Mg2Cd2Hg2Te3S3 in #5 | PET-MAD-S 1.6 (machine-learned potential) | transverse speed of sound in a polycrystal: 1.684 km/s | elastic Debye temperature: 182.7 K
D022 TaAl3 | DFT-r2SCAN | calculated band gap: 0.0 eV; vs experiment: band gap = 0 eV (metallic, no gap)
PtPd2Si4 in #166, at 3 GPa | MACE-MPA-0 (machine-learned potential) | lowest optical phonon at the zone centre (negative if imaginary): 37.17 cm⁻¹
SrAl2Ge2O8 in #147 | rigid-ion Morse (force field) (remark: without LO-TO splitting) | highest zone-center phonon frequency: 966 cm-1
CaZrIr2 in P4/mmm, -1.5% biaxial strain in the (001) plane | DFT-HSE06 | energy relative to the unstrained cell: 7.559 meV/atom | mean in-plane stress, positive in tension: -4.250 GPa
Ba2AuP in #166 | DFT-HSE06 | calculated band gap: 1.3 eV
MgLaPtGe2 in #119 | DFT-r2SCAN | density of states within about 0.2 eV of the Fermi level: 0.255 states/eV per atom | shear modulus (Hill average): 57.16 GPa | Young's modulus (Hill average): 144.0 GPa | elastic constant C11: 168.0 GPa | elastic constant C12: 59.67 GPa | elastic constant C13: 68.30 GPa
Li3Sc3Ag3Al2Ga in #44 | MACE-MPA-0 (machine-learned potential) | volume: 17 Å³/atom